{"compound": "AsGaNiO5", "space_group": "#15", "method": "r²SCAN", "formation energy [eV per atom]": -1.5}
{"compound": "Lu2S3", "space_group": "R-3c", "method": "r²SCAN+rVV10", "formation energy [eV per atom]": -2.3}
{"compound": "BiO7ReTe", "space_group": "#4", "method": "r²SCAN", "formation energy [eV per atom]": -1.5}
{"compound": "Ti6BeGe2", "space_group": "P-62m", "method": "r²SCAN", "formation energy [eV per atom]": -0.5}